MACE-MPA-0 (machine-learned potential) run on Cu₃Au₅ [Cmmm, no. 65], Ni incorporated on the Au sublattice (Ni(Au)) (site 1 of 3), 1 in 20 finished: substitution energy = 0.17 eV